Simulation summary

gallium nitride, Rh-for-Ga substitution, net spin 0 μB at charge +2 and 1 μB at charge +1 / HISS (remark: such values missed their lab check) / Eem^vert (e⁻ capture, initial q = +2): 2.34 eV / optical ionization energy (vertical) for electron detrapping from charge +1: 3.72 eV / vertical optical emission energy, defect to valence band, charge +1 before capture: 0.34 eV / Franck-Condon photoionization energy for hole release from charge +2: 1.72 eV
monoclinic HfO2 in P21/c, C on O's site, on the O site with 3 Hf neighbours at a mean 2.08 Å, net spin 1 μB at charge +5 and 0 μB at charge +4 / r2SCAN (remark: it has rearranged away from the named sites; one charge is never the lowest (negative U); such energies were too low in their lab check) / Eem^vert (e⁻ capture, initial q = +5): 1.12 eV